Computed values

Q: What does HSE06 ΔSCF on r2SCAN geometries give for an O atom (neighbours Ga at 1.84 Å (which has 4 O), Zn at 2.00 Å (4 O), In at 2.11 Å (5 O)) in amorphous phase of InGaZnO4 (270 K/ps quench) (quenched sample no. 1, free of defects) (remark: not checked against measurements; a learned potential made the glass)?
A: The core-level O 1s binding-energy shift (relative to its element's mean in the defect-free film) is -0.42 eV.